diffusion of the pair of substitutional Cr and a vacancy on Al sites in bulk corundum Al2O3, charge -3 by DFT-r2SCAN (remark: not checked against measurements; no finite-size charge correction) -> activation barrier for migration 3.00 eV
the Si adatom on Si-terminated C49 TiSi2(021), ideal cut by RPBE (remark: the same calculation in r2SCAN missed its lab check on pure metals' adatoms; another, rearranged cut of this plane is lower; this ideal face wouldn't be stable in equilibrium) -> migration barrier along [100] 0.38 eV, diffusion barrier along [100] measured from the lowest-energy metastable state on the pathway 0.08 eV